## Ag2InGaSe2Te2 (space group C2, #5), substitutional Bi impurity at the Se site (Bi_Se), substituted fraction x = 1/8
DFT-LDA results
remark: doubtful: the moment doesn't fit the electron count, so bands are partly filled on this k-mesh
M_tot per cell: 0.855 μB
largest on-site spin moment: 0.427 μB

## iridium, substitutional Hf (Hf_Ir), substituted fraction x = 1/27
DFT-LDA results
electronic density of states near the Fermi level (within about 0.4 eV): 0.914 states/eV per atom

## W3Rh5 (space group Amm2, #38), substitutional Nb impurity at the W site (Nb_W) (site 1 of 3), substituted fraction x = 1/12
r2SCAN+SOC results
electronic density of states near the Fermi level (within about 0.4 eV): 0.732 states/eV per atom

## MgAu8Al2 (space group P-1), Ga substituting for Al, 1 in 6
r2SCAN+SOC results
remark: doubtful: it includes the strain energy of another functional's geometry
energy of substitution: 0.71 eV

## ScZrCoGe2 (space group C2/m), neutral Co-on-Sc antisite, 30-atom cell
r2SCAN+rVV10 results
electronic density of states near the Fermi level (within about 0.4 eV): 0.568 states/eV per atom
spin polarization around the Fermi energy: -3.69 %
M_tot per cell: 6.147 μB
largest on-site spin moment: 1.901 μB

## rock-salt indium(II) selenide, substitutional Sr impurity at the In site (Sr_In), substituted fraction x = 1/16
r2SCAN meta-GGA results
energy of substitution: -2.98 eV

## MgHf2O5 (space group Cmcm, #63)
r2SCAN meta-GGA results
density: 7.315 g/cm^3
nearest-neighbor distance averaged over all atoms: 2.008 Å
lattice parameter along the a axis: 3.939 Å
lattice parameter b: 10.26 Å
c-axis lattice parameter: 10.36 Å
average distance between Hf and its 6 nearest neighbours: 2.082 Å

## orthorhombic calcium zirconium trioxide (space group Pnma, #62), substitutional C impurity at the O site (C_O) (3-fold site), substituted fraction x = 1/24
r2SCAN+rVV10 results
M_tot per cell: 2 μB
largest on-site spin moment: 1.175 μB

## GeSiO4 (space group P21/c), (001) surface, 4.7 Å film
AM05 results
electron affinity χ: 3.56 eV

## HfNiAuAl (space group P-3m1, #164), (10-10)-oriented surface, 7.3 Å thick layer
HSE06 hybrid DFT results
remark: doubtful: it includes the strain energy of another functional's geometry
surface energy γ: 2.20 J m-2

## CsCl-type PdMg (space group Pm-3m)
DFT (PBEsol) results
electronic density of states near the Fermi level (within about 0.4 eV): 0.383 states/eV per atom
elastic modulus C11: 96.79 GPa
elastic modulus C12: 109.6 GPa
elastic modulus C44: 65.94 GPa

## Sr2NiO3Cl (space group P4/nmm, #129), (1 0 0)-oriented surface, 5.7 Å thick layer
r2SCAN+rVV10 results
net magnetization: 0.19 μB per atom